Crystal, Symmetry, Case, Functional, Remark, Result
H at an O vacancy site in amorphous Sn Zn oxide with Sn and Zn in the atomic ratio 1:1, -, "H attached to both Sn (1.81 Å) and Zn (2.04 Å), 2.54 Å from the closest O, charge state q = -1", r²SCAN, a learned potential made the glass; this method's wavenumbers just missed their lab check, highest harmonic wavenumber of H 1526 cm-1; Bader charge of H -0.44 e
"lithium and aluminum co-doped ZnO, hexagonal BN-like polymorph with planarity enforced, 25% and 25% of cation sites respectively", -, "fully relaxed, single Zn₂₄Li₁₂Al₁₂O₄₈ SQS", LDA, not checked against measurements, lattice constant a 3.346 Å; lattice constant c 4.163 Å
a shorted capacitor of wurtzite Al0.67Sc0.33N (0001) between Mo(110) electrodes, -, "8 cation planes thick, ordered alloy with zigzag chains of the rarer cation, bcc Mo strained to fit the film, abrupt single-domain model, with 1/3 N removed for each outermost cation at its top interface, polarized away from the top interface", HSE06 band edges on the r²SCAN+rVV10 line-up, this method missed its lab check, electron barrier (interface that the polarization points away from) 1.18 eV; electron barrier (interface that the polarization points toward) 1.79 eV; hole barrier (interface that the polarization points away from) 3.08 eV; hole barrier (interface that the polarization points toward) 2.46 eV
"SiH₂Cl₂ on the Si-terminated CoSi₂(111) surface bearing 1.3 N,N′-diisopropylacetamidinate ligands per nm²", -, "1.49 nm² cell, iPr-amd: N,N'-diisopropylacetamidinate", rev-vdW-DF2, -, longest Cl-Si bond length within the adsorbate 2.06 Å; Si-H bond length within the adsorbate 1.48 Å
a free-standing (210) film of 12 cation layers cut from antipolar orthorhombic (Pbca) ZrO2, -, "indexed on a 10.1 × 5.3 × 5.1 Å cell, bare", one-shot HSE06 on r²SCAN+rVV10 orbitals and geometries, not checked against measurements; the k-mesh can miss a band edge, ionisation energy (mean of both faces) 6.63 eV; electron affinity (mean of both faces) 1.45 eV; calculated band gap (counting any surface states) 5.18 eV
otherwise H-covered Si(110), -, "gain peak (mostly the Si-H stretch of SiH bonded to three Si) in the infrared difference spectrum (after less before, reacting groups only, field normal to the surface, 20 cm-1 line width) of the step Cl* + H* → HCl(g) (at two top atoms that face each other across a trough (Ge-Cl and Ge-H)), 1.3 nm² cell", r²SCAN+rVV10, the product may have lower forms, harmonic wavenumber 2146 cm-1
"indium gallium oxide (amorphous, 1 In per 1 Ga)", -, "Ga atom (bonded to 5 O; 3.78 Å from the defect) at interstitial H (charge -1; as a hydroxyl; nearest metals Ga at 2.4 Å, In at 2.7 Å, In at 2.8 Å, Ga at 3.0 Å and Ga at 3.1 Å)", HSE06 on r²SCAN geometries, "such values missed their lab check; a learned potential made the glass; it may ionize in a larger cell; metals trap two of the electrons, and in HSE06 such forms are almost never as stable as charge +1", quadrupole coupling C_Q of ⁷¹Ga -12.0 MHz
wurtzite GaN, -, "Sn_{Ga}-Fᵢ complex, lowest-energy configuration for each charge state", HSE06, not checked against measurements, transition level above valence band (+1/0) 0.20 eV; pressure coefficient of the transition level's height above the valence band (+1/0) -21 meV/GPa; pressure coefficient of the transition level's depth below the conduction band (+1/0) 59 meV/GPa
the gas-phase dissociative electron attachment e⁻ + Sc(NMe2)3 → Sc(NMe2)2⁻ + NMe2, -, -, B2GP-PLYP-D3(BJ)//ωB97X-D3(BJ), not checked against measurements, thermochemical threshold energy at 0 K 3.22 eV
"indium zinc oxide (amorphous, 1 In per 5 Zn)", -, "Zn atom (bonded to 4 O; 3.78 Å from the defect) at an O vacancy holding two H (charge +2; as one H on metal and a hydroxyl; the missing O was bonded to 2 In and 2 Zn; nearest metals Zn at 1.9 Å, Zn at 1.9 Å, In at 2.6 Å, In at 2.9 Å and Zn at 3.3 Å)", r²SCAN, "not checked against measurements; a learned potential made the glass; without the cell's charged background, about 0.2 eV higher per unit of positive charge; with the core hole its sign may differ", initial-state Zn 1s binding-energy shift (relative to its element's mean in the defect-free film) -0.05 eV; initial-state Zn 1s binding-energy shift (relative to the same atom without the defect) -0.11 eV
InGaZnO4, P2/m, "W on In's site next to a vacancy of In, Ga and Zn ordered in rows, charge -1, spin 1/2, on the In site with 6 O at a mean 2.19 Å and the In site with 6 O at a mean 2.19 Å, about C1 symmetry, nucleus: O with 1 W at 2.03 Å, 1 Zn at 2.03 Å and 2 In at 2.21 to 2.22 Å, 2.03 Å from the atom with the most spin", PBEsol on HSE06 geometries, sensitive to the k-mesh, isotropic ¹⁷O hyperfine coupling a -14.1 MHz; axial ¹⁷O hyperfine coupling b (A∥ = a + 2b) -3.40 MHz; quadrupole coupling eQVzz/h of ¹⁷O 0.69 MHz; net spin on the atom (in its Voronoi cell) 0.041 electrons
"InAlP₂:Ge (P-4m2, [Ge] = 3.4×10²⁰ cm⁻³, 3.12% of Al sites)", -, "ordered-alloy model without spin-orbit coupling, periodic arrangement of neutral dopant atoms, undoped bulk r2SCAN cell dimensions", r²SCAN, not checked against measurements, calculated mean energy of the majority-spin impurity band in the gap (above the valence band edge) 1.55 eV; calculated bottom of the majority-spin impurity band in the gap (above the valence band edge) 1.32 eV; calculated top of the majority-spin impurity band in the gap (above the valence band edge) 1.63 eV; filling of the majority-spin impurity band in the gap 95 %; share on Ge of the majority-spin impurity band in the gap 28 %; share on Ge's neighbors of the majority-spin impurity band in the gap 43 %
anatase TiO₂, -, "N_{O} defect, spin state with total moment 1 μB for defect charge 0 and 0 μB for defect charge -1", DD-r²SCAN + one-dimensional multiphonon theory with HSE06 coupling, "one charge is never the lowest (negative U); the host also self-traps holes; other routes probably dominate; such values missed their lab check badly, and real capture can be far faster", direct multiphonon capture cross-section at 300 K (hole capture at charge -1) 9.4e-16 cm²
antipolar orthorhombic (Pbca) ZrO2 with S on 1.56% of the anion sites, -, fully relaxed Zr₃₂O₆₃S supercell, r²SCAN+rVV10, -, mean Bader charge of Zr 2.68 e; mean Bader charge of O -1.34 e; mean Bader charge of S -1.13 e
"BaTiO₃ (perovskite, 8 f.u. cell, 6 Nd in place of Ba, 6 Al in place of Ti)", -, "one quasi-random cell, stress-free, space group Ama2, pseudocubic axes a ≤ b ≤ c, single domain at 0 K and fixed strain", LDA, the same calculation in r2SCAN+rVV10 missed its lab check, mean static permittivity 31.6; static permittivity along a 34.0; static permittivity along b 30.4; static permittivity along c 30.4
Mg on Ga's site with added H near the interface of pseudomorphic Al0.25Ga0.75N on GaN(0001), -, "3.7 Å inside GaN from interface 1, Al₀.₂₅Ga₀.₇₅N/GaN on the (0001) Ga face", HISS, one site in one model; not checked against measurements, binding energy (positive if bound) relative to a free H atom (charge 0 before and after) 3.96 eV; binding energy (positive if bound) relative to a free H atom (Fermi level at the VBM of GaN) 3.96 eV; binding energy (positive if bound) relative to a free H atom (Fermi level at mid-gap of GaN) 2.33 eV; binding energy (positive if bound) relative to a free H atom (Fermi level at the CBM of GaN) 0.30 eV